AM05 run on TaNbMo2C2 in P3m1, P3m1 order with 30% unlike pairs finished: density of states within about 0.4 eV of the Fermi level = 0.377 states/eV per atom
optB88-vdW run on monoclinic Ge₉Si₂C₅ in Pm, under 4 GPa finished: density of states within about 0.4 eV of the Fermi level = 0.248 states/eV per atom
MS2 run on δ-molybdenum mononitride in P6₃mc, -3% axial strain in the [0001] direction finished: density of states within about 0.4 eV of the Fermi level = 0.357 states/eV per atom
DFT-LDA run on orthorhombic Co₂TaTiSi₂ in Pmn2₁, +1.5% axial strain in the [001] direction finished: density of states within about 0.4 eV of the Fermi level = 0.652 states/eV per atom
rev-vdW-DF2 run on trigonal ordered WVSe₀.₅Te₃.₅ in P3m1, with the lattice vectors of W₂Mo₂SeTe₇ finished: density of states within about 0.4 eV of the Fermi level = 0.354 states/eV per atom, spin polarisation near the Fermi level = -17.04 %, largest spin moment on one atom = 0.818 μB
r2SCAN meta-GGA run on tetragonal Sn₃HfSe₈ in P-4m2 finished: density of states within about 0.4 eV of the Fermi level = 0.194 states/eV per atom
TPSS run on TiRuSi in Pnma, +4.5% shear strain between [001] and [010] finished: density of states within about 0.4 eV of the Fermi level = 0.580 states/eV per atom, energy relative to the unstrained cell = 9.949 meV/atom, shear stress = 4.871 GPa
PBE+D3(BJ) run on trigonal TiTa₂Hf₂Se₁₀ in P3m1 finished: density of states within about 0.4 eV of the Fermi level = 0.355 states/eV per atom
SCAN run on tetragonal Fe₂CsSiAs in I4mm, ferromagnetic (110) planes stacked antiferromagnetically finished: density of states within about 0.4 eV of the Fermi level = 0.363 states/eV per atom, largest spin moment on one atom = 2.182 μB
DFT (PBEsol) run on monoclinic MoBaP₂O₈ in C2/m, +1% axial strain in the [001] direction (remark: doubtful) finished: density of states within about 0.4 eV of the Fermi level = 0.245 states/eV per atom, spin polarisation near the Fermi level = 99.31 %
DFT (PBEsol) run on orthorhombic MoW₅N₆ in Imm2, biaxially strained by +3% in the (001) plane finished: density of states within about 0.4 eV of the Fermi level = 0.525 states/eV per atom, energy relative to the unstrained cell = 40.81 meV/atom, mean in-plane stress, positive in tension = 20.90 GPa
DFT (PBEsol) run on Fe13Sn3 in Pm-3m, on the lattice of Fe13Ge3 finished: density of states within about 0.4 eV of the Fermi level = 0.924 states/eV per atom, spin polarisation near the Fermi level = -3.54 %, largest spin moment on one atom = 2.462 μB